substitutional O on the N site near the interface of Si3N4 on the polar faces of GaN, 6.0 Å into the GaN from interface 2, the N face, (000-1), of GaN against Si3N4 by DFT (r2SCAN) (remark: one site in one model; shallow levels aren't counted) -> charge state with the lowest formation energy at every Fermi level in the GaN gap 1 e